First-principles data

Compound; Method; Remark; Result
P-6m2 MoC(10-10) on Pna21 BiInO3(010); r2SCAN+rVV10 with HSE06 band edges; this method failed a lab check: a barrier's change between two metals on one substrate; n-type Schottky barrier height 1.48 eV
film of a-Mg2Nb2O7 on 4H-SiC; r2SCAN with hybrid band edges; "a learned potential made the glass; this method failed a lab check: barrier for electrons"; electron tunneling barrier 0.067 eV
hexagonal Co (10-10)/BiS2 (10-1); r2SCAN+rVV10 with HSE06 band edges; this method failed a lab check: a barrier's change between two metals on one substrate; n-type Schottky barrier height 0.37 eV
TaAs (001)/ferroelectric orthorhombic HfO2 (100); r2SCAN+rVV10 with HSE06 band edges; this method failed a lab check: a barrier's change between two metals on one substrate; "n-type Schottky barrier height 1.73 eV; p-type Schottky barrier height 4.31 eV"
SrAg5 (11-21)/trigonal SiO2 (10-10); r2SCAN+rVV10 with HSE06 band edges; this method failed a lab check: a barrier's change between two metals on one substrate; "n-type Schottky barrier height 3.01 eV; p-type Schottky barrier height 4.86 eV"
film of a-Ti0.9Sm0.1O1.95 on Si; r2SCAN with hybrid band edges; "a learned potential made the glass; this method failed its lab check; 4f levels left out"; electron tunneling barrier 0.312 eV
LaH2 in contact with 4H-SiC (0001); r2SCAN with HSE06 band edges; this method failed its lab check; "n-type Schottky barrier height 0.83 eV; p-type Schottky barrier height 2.31 eV"
CuTe (001)/Bi2O2Se (101); r2SCAN+rVV10 with HSE06 band edges; this method failed a lab check: a barrier's change between two metals on one substrate; n-type Schottky barrier height 0.55 eV
Sr2Ru3O10 (10-1)/Bi2OS2 (001); r2SCAN+rVV10 with HSE06 band edges; this method failed a lab check: a barrier's change between two metals on one substrate; "n-type Schottky barrier height 0.06 eV; p-type Schottky barrier height 0.61 eV"
PdSn4 in contact with ZnO (000-1); r2SCAN with HSE06 band edges; this method failed its lab check; "n-type Schottky barrier height -0.02 eV; p-type Schottky barrier height 2.52 eV"
R-3m Bi(01-15) on I4mm Pb2ZrTiO6(110) [perovskite (100)]; r2SCAN+rVV10 with HSE06 band edges; this method failed a lab check: a barrier's change between two metals on one substrate; "n-type Schottky barrier height 1.10 eV; p-type Schottky barrier height 2.01 eV"
film of a-Sr0.9Ta0.1O1.15 on 4H-SiC; r2SCAN with hybrid band edges; "a learned potential made the glass; this method failed a lab check: barrier for electrons"; electron tunneling barrier -0.235 eV
Ti(0001) on LaScO3(010) (orthorhombic perovskite structure); r2SCAN+rVV10 with HSE06 band edges; -; n-type Schottky barrier height 1.99 eV
Zr3Al3C5 (0001)/Bi12GeO20 (110); r2SCAN+rVV10 with HSE06 band edges; this method failed a lab check: a barrier's change between two metals on one substrate; n-type Schottky barrier height 1.16 eV
film of a-Ti0.7Ba0.3O1.7 on 4H-SiC; r2SCAN with hybrid band edges; "a learned potential made the glass; this method failed a lab check: barrier for electrons"; electron tunneling barrier 0.011 eV
AuSn in contact with InGaP2 (001); r2SCAN with HSE06 band edges; this method failed its lab check; "n-type Schottky barrier height 0.89 eV; p-type Schottky barrier height 0.84 eV"
Y on AlGaAs2(001); r2SCAN with HSE06 band edges; "this method failed a lab check: a barrier's change between two contacts on one III–V crystal; this method failed a lab check: a barrier's change between two nitrides or other such compounds on Si or Ge"; "n-type Schottky barrier height 0.34 eV; p-type Schottky barrier height 1.40 eV"
WSi2 in contact with InGaAs2 (001); r2SCAN with HSE06 band edges; "this method failed a lab check: a barrier's change between two contacts on one III–V crystal; this method failed a lab check: a barrier's change between two nitrides or other such compounds on Si or Ge"; "n-type Schottky barrier height -0.03 eV; p-type Schottky barrier height 0.54 eV"
Pm-3m ZrRh3(110) on I4mm Pb2ZrTiO6(110) [perovskite (100)]; r2SCAN+rVV10 with HSE06 band edges; this method failed a lab check: a barrier's change between two metals on one substrate; n-type Schottky barrier height 0.81 eV
Ba on Ga2AsP(110); r2SCAN with HSE06 band edges; "this method failed a lab check: a barrier's change between two contacts on one III–V crystal; this method failed a lab check: a barrier's change between two nitrides or other such compounds on Si or Ge"; "n-type Schottky barrier height 1.40 eV; p-type Schottky barrier height 0.40 eV"
MnCoSi in contact with 3C-SiC (100); r2SCAN with HSE06 band edges; this method failed its lab check; n-type Schottky barrier height 0.32 eV
W (111) contact to single-layer BiOI; r2SCAN+rVV10 with HSE06 band edges; "the sheet didn't stay whole; this method failed a lab check: a barrier's change between two contacts, against spectra"; n-type Schottky barrier height -0.745 eV
NiSi2 (111) contact to single-layer Bi2Te3; r2SCAN+rVV10 with HSE06 band edges; this method failed a lab check: a barrier's change between two contacts, against spectra; "n-type Schottky barrier height -0.812 eV; p-type Schottky barrier height 1.25 eV"
SrSi in contact with ZnSe (110); r2SCAN with HSE06 band edges; this method failed its lab check; "n-type Schottky barrier height 0.07 eV; p-type Schottky barrier height 2.22 eV"